DFT results

[r²SCAN+rVV10] InTe (R-3m): root-mean-square displacement of In along one axis at 0 K = 0.046 Å, root-mean-square displacement of Te along one axis at 0 K = 0.044 Å
[r2SCAN] Ga1 Pt2 Sb1 Ti2 (#122): phonon free energy at 50 K = 32 meV atom⁻¹, phonon free energy at 100 K = 29 meV atom⁻¹, phonon free energy at 200 K = 11 meV atom⁻¹, phonon free energy at 298 K = -17 meV atom⁻¹, phonon free energy at 600 K = -147 meV atom⁻¹, phonon free energy at 1000 K = -378 meV atom⁻¹